First-principles data

DFT-r2SCAN run on amorphous multicomponent oxide with In, Ga and Zn cations in a mole ratio of 2:3:1, O atom (bonded to 1 In and 2 Ga; 2.52 Å from the defect) at interstitial H (charge +1; as a hydroxyl; nearest metals Ga at 2.6 Å, Ga at 2.6 Å, In at 2.7 Å, Zn at 2.8 Å and Ga at 2.8 Å) (remark: not checked against measurements; a learned potential made the glass; includes a lasting rearrangement of the glass; without the cell's charged background, about 0.2 eV higher per unit of positive charge; with the core hole its sign may differ) finished: initial-state O 1s binding-energy shift (relative to its element's mean in the defect-free film) = -0.25 eV, initial-state O 1s binding-energy shift (relative to the same atom without the defect) = 0.16 eV
DFT-r2SCAN run on amorphous In-Zn mixed oxide with a molar In-to-Zn ratio of 1:2, O atom (bonded to 4 In; 2.66 Å from the defect) at an O vacancy with one H 2.5 Å away (charge -1; as H on metal; the missing O was bonded to 1 In and 3 Zn; the metals nearest to the vacant site are In at 1.6 Å, Zn at 1.8 Å, Zn at 1.8 Å, Zn at 2.1 Å and In at 3.4 Å) (remark: not checked against measurements; a learned potential made the glass; it may ionize in a larger cell; metals trap two of the electrons, and in HSE06 such forms are almost never as stable as charge +1; without the cell's charged background, about 0.2 eV higher per unit of positive charge; with the core hole its sign may differ) finished: initial-state O 1s binding-energy shift (relative to its element's mean in the defect-free film) = -0.07 eV, initial-state O 1s binding-energy shift (relative to the same atom without the defect) = -0.29 eV
DFT-r2SCAN run on amorphous multicomponent oxide with In, Ga and Zn cations in a mole ratio of 3:1:2, O atom (bonded to 4 In; 2.69 Å from the defect) at interstitial H (charge -1; as H on metal; nearest metals Zn at 1.7 Å, In at 1.9 Å, In at 2.2 Å, In at 2.8 Å and In at 3.2 Å) (remark: not checked against measurements; a learned potential made the glass; usually not the lowest form at this charge; without the cell's charged background, about 0.2 eV higher per unit of positive charge; with the core hole its sign may differ) finished: initial-state O 1s binding-energy shift (relative to its element's mean in the defect-free film) = -0.15 eV, initial-state O 1s binding-energy shift (relative to the same atom without the defect) = -0.08 eV
DFT-r2SCAN run on amorphous multicomponent oxide with In, Ga and Zn cations in a mole ratio of 1:2:1, O atom (bonded to 1 In, 1 Ga and 1 Zn; 2.85 Å from the defect) at interstitial H (charge -1; as H on metal; nearest metals Ga at 1.6 Å, In at 2.1 Å, Zn at 2.9 Å, Zn at 3.4 Å and Zn at 3.4 Å) (remark: not checked against measurements; a learned potential made the glass; usually not the lowest form at this charge; includes a lasting rearrangement of the glass; without the cell's charged background, about 0.2 eV higher per unit of positive charge; with the core hole its sign may differ) finished: initial-state O 1s binding-energy shift (relative to its element's mean in the defect-free film) = -0.26 eV, initial-state O 1s binding-energy shift (relative to the same atom without the defect) = -0.11 eV